barium osmium phosphide (Ba2OsP2) (space group I4/mmm, No. 139) was studied in LDA, where its net moment equals 0.06 μB per atom.
magnesium iridium cobalt carbide (MgIr2CoC) (space group P4/mmm, No. 123) was studied in HSE, where its net moment equals 0.40 μB per atom.
Within optB86b-vdW, barium vanadium oxide (Ba2VO4) (space group I4/mmm, No. 139) is found to have a net moment of 0.11 μB per atom.
Within vdW-DF, CrIr4Rh2Pd intermetallic (space group P-4m2, No. 115) is found to have a net moment of 0.07 μB per atom.
PtNi6Cu intermetallic (space group P4/mmm, No. 123) was studied in OFR2, where its net moment equals 0.49 μB per atom.
GaZn3Ir2Fe4Ru2Ti4 (space group Fmm2, No. 42) (at 4 GPa) was studied in GGA-PBEsol, where its net moment equals 0.25 μB per atom.
ruthenium gallium oxide (RuGaO4) (space group P2_1/c, No. 14) was studied in r²SCAN, where its net moment equals 0.45 μB per atom.
corundum-type V2O3 (space group R-3c) (+3% uniaxial strain along [11-20]) was studied in r²SCAN, where its net moment equals 0.80 μB per atom.
TiNi6Zn intermetallic (space group P-6m2, No. 187) was studied in OFR2, where its net moment equals 0.08 μB per atom.
Gd2AgZn intermetallic (space group P4/mmm, No. 123) (+2% biaxial strain in the (001) plane, other dimensions held) was studied in MS-B86bl, where its net moment equals 3.75 μB per atom.
potassium lanthanum manganese oxide (KLa2MnO5) (space group Immm, No. 71) (spins up-up-down) was studied in r²SCAN, where its net moment equals 0.15 μB per atom.
titanium chromium phosphide (TiCrP8) (space group C2, No. 5) was studied in MS-PBEl, where its net moment equals 0.12 μB per atom.
Ru6CoNi3 intermetallic (space group P4mm, No. 99) (on the lattice of Fe6CoNi3) was studied in SOGGA, where its net moment equals 0.00 μB per atom.
rhodium cobalt silicide (Rh4CoSi2) (space group R-3m, No. 166) was studied in AM05, where its net moment equals 0.34 μB per atom.
Within mTASK, Nb3MnFe2 (space group P4/mmm) is found to have a net moment of 0.60 μB per atom.
Within WC, Mn2FePtPd2 intermetallic (space group P4mm, No. 99) (remark: not the ground state) is found to have a net moment of 2.02 μB per atom.